Simulation summary

r²SCAN run on LiMgCd (space group I4mm) finished: spectral bandwidth of optical hyperbolicity = 0.00 eV, C*ab = 6, lightness index L* = 88, CIE a* = -1, CIELAB yellow-blue coordinate b* = -6, minimum plasma frequency over polarization directions = 5.98 eV
r2SCAN+rVV10 run on RbHf2Se6 (space group Immm) finished: spectral bandwidth of optical hyperbolicity = 1.92 eV, C*ab = 15, lightness index L* = 67, CIE a* = -1, CIELAB yellow-blue coordinate b* = 15, minimum plasma frequency over polarization directions = 0.06 eV
r2SCAN+rVV10 run on hexagonal antiperovskite NaBa3N finished: spectral bandwidth of optical hyperbolicity = 0.00 eV, C*ab = 17, lightness index L* = 60, CIE a* = 16, CIELAB yellow-blue coordinate b* = 6, minimum plasma frequency over polarization directions = 2.38 eV
r²SCAN run on MgPt (space group P2_13) finished: spectral bandwidth of optical hyperbolicity = 0.00 eV, C*ab = 4, lightness index L* = 82, CIE a* = 1, CIELAB yellow-blue coordinate b* = 4, minimum plasma frequency over polarization directions = 5.07 eV
r²SCAN run on TiNbSe4 (space group P2/m) finished: spectral bandwidth of optical hyperbolicity = 0.37 eV, C*ab = 16, lightness index L* = 61, CIE a* = 15, CIELAB yellow-blue coordinate b* = 7, minimum plasma frequency over polarization directions = 0.98 eV
r²SCAN run on CaPd (space group Cmcm) finished: spectral bandwidth of optical hyperbolicity = 0.00 eV, C*ab = 8, lightness index L* = 77, CIE a* = 4, CIELAB yellow-blue coordinate b* = 6, minimum plasma frequency over polarization directions = 2.60 eV
r²SCAN run on Na7Pd3As2 (space group P-3m1) finished: spectral bandwidth of optical hyperbolicity = 0.58 eV, C*ab = 11, lightness index L* = 74, CIE a* = 2, CIELAB yellow-blue coordinate b* = 11, minimum plasma frequency over polarization directions = 1.28 eV
r²SCAN run on Zr2AuH2 (space group I4/mmm) finished: spectral bandwidth of optical hyperbolicity = 0.00 eV, C*ab = 8, lightness index L* = 70, CIE a* = 8, CIELAB yellow-blue coordinate b* = -1, minimum plasma frequency over polarization directions = 4.06 eV
r2SCAN+rVV10 run on Au2HgSn3 (space group P6_3/mcm) finished: spectral bandwidth of optical hyperbolicity = 0.00 eV, C*ab = 4, lightness index L* = 91, CIE a* = -2, CIELAB yellow-blue coordinate b* = 3, minimum plasma frequency over polarization directions = 6.28 eV
r2SCAN+rVV10 run on Pt2GaAl3 (space group P-4m2) finished: spectral bandwidth of optical hyperbolicity = 0.00 eV, C*ab = 23, lightness index L* = 93, CIE a* = -6, CIELAB yellow-blue coordinate b* = 22, minimum plasma frequency over polarization directions = 7.45 eV
r2SCAN+rVV10 run on Mg4Rh2ZnSn (space group P4/mmm) finished: spectral bandwidth of optical hyperbolicity = 0.00 eV, C*ab = 3, lightness index L* = 78, CIE a* = 3, CIELAB yellow-blue coordinate b* = 2, minimum plasma frequency over polarization directions = 4.06 eV
r²SCAN run on BaCd (space group Pm-3m) finished: spectral bandwidth of optical hyperbolicity = 0.00 eV, C*ab = 8, lightness index L* = 81, CIE a* = -8, CIELAB yellow-blue coordinate b* = -2, minimum plasma frequency over polarization directions = 4.60 eV
r²SCAN run on hexagonal MgB2 finished: spectral bandwidth of optical hyperbolicity = 0.00 eV, C*ab = 20, lightness index L* = 78, CIE a* = 6, CIELAB yellow-blue coordinate b* = 19, minimum plasma frequency over polarization directions = 6.74 eV
r²SCAN run on Heusler YAu2In (space group Fm-3m) finished: spectral bandwidth of optical hyperbolicity = 0.00 eV, C*ab = 20, lightness index L* = 89, CIE a* = -4, CIELAB yellow-blue coordinate b* = 19, minimum plasma frequency over polarization directions = 6.39 eV
r²SCAN run on CaNi2Si2 (space group I4/mmm) finished: spectral bandwidth of optical hyperbolicity = 0.00 eV, lightness index L* = 72, minimum plasma frequency over polarization directions = 5.46 eV, negative of the ratio of the real to the imaginary part of the permittivity at 532 nm = 0.14, 532 nm reflectivity = 41 %, light transmittance τv of a layer of thickness 10 nm under daylight illumination = 45 %
r²SCAN run on Pd4ZnAl3 (space group R-3m) finished: spectral bandwidth of optical hyperbolicity = 0.00 eV, C*ab = 48, lightness index L* = 85, CIE a* = 4, CIELAB yellow-blue coordinate b* = 48, minimum plasma frequency over polarization directions = 7.32 eV